Computed values

crystal  space group  method  remark  enthalpy of formation [eV/atom]
tetragonal CaNiSn  P4/nmm  r2SCAN+rVV10  -  -0.5
tetragonal Zn₂InPN₄  I4̄  PET-OMAD-S (machine-learned potential)  -  -0.4
orthorhombic Li₂SnGeSe₂S₂  Fmm2  GGA-PBEsol  -  -0.7
CdPb2HgS3Se  Pm  MACE-MPA-0 (machine-learned potential)  -  -0.4
hexagonal Ti₆InSn₂  P6̄2m  AM05  -  -0.2
rhombohedral CaNi₄O₈  R3̄m  r²SCAN  -  -1.4
tetragonal SrMg₅N₂Sb₂  I4/mmm  LDA  -  -0.8
tetragonal Ti₄TaCo₃  P4/mmm  r²SCAN  doubtful: a missing or small moment may come from starting with too little spin, or none  -0.2
monoclinic KSeBiS  Cm  RPA@r2SCAN  doubtful: it includes the strain energy of another functional's geometry  -0.8
rhombohedral CsYSSe  R3m  PET-OMAD-S (machine-learned potential)  -  -1.8
trigonal CoNi₂Si₆  P3̄m1  r²SCAN  -  -0.4
tetragonal LiHg₂AlSe₄  I4̄  LDA  -  -0.6
monoclinic Mg₂Zn₃HgO₆  C2  r2SCAN+D3(BJ)-ATM  -  -1.8
orthorhombic Nb₄MoN₅  Amm2  WC  doubtful: it includes the strain energy of another functional's geometry  -1.2
orthorhombic zinc zirconate  Pnma  r2SCAN+D3(BJ)-ATM  -  -2.8
ZnGeO3  Amm2  GGA-PBEsol  -  -1.6
KCdClBr2  P21/m  LDA  doubtful: it includes the strain energy of another functional's geometry  -1.5
tetragonal RuPdNi₂Si₂  P4mm  HSE  -  -0.6
orthorhombic YScPdZn  Amm2  optB88-vdW  doubtful: it includes the strain energy of another functional's geometry  -0.6
LaY3  Pm-3m  PET-OMAD-S (machine-learned potential)  -  0.1
Ru2Ge  P-62m  PET-OMAD-S (machine-learned potential)  -  0.0
monoclinic Ca₂AuGa₃  Cm  r2SCAN+SOC  -  -0.7
tetragonal AgHg₂AlS₄  I4̄2m  vdW-DF3-opt1  -  -0.5
trigonal Ni₂Zn₂Ge  P3̄m1  LAK  doubtful: it includes the strain energy of another functional's geometry  -0.1
trigonal WTi₅C₄Si₂  P3m1  GAM  doubtful: it includes the strain energy of another functional's geometry  -0.4
trigonal CsK₂I₃  P3̄m1  vdW-DF2  -  -1.8
Zr2Se3Te  P-6m2  r2SCAN+rVV10  -  -1.3
cubic TiAgCu₂  Fm3̄m  PET-OMAD-S (machine-learned potential)  -  0.0
tetragonal TaCuGa₂  P4/mmm  r²SCAN  -  -0.2
cubic discandium carbide  Fd3̄m  PET-MAD-S 1.6 (machine-learned potential)  -  -0.6
orthorhombic Sn₂Si₂CGe₃  Pmm2  AM05  doubtful: it includes the strain energy of another functional's geometry  0.4
orthorhombic ZrTi₂Ag₃Zn₃In₃  Cmm2  HSE  -  -0.2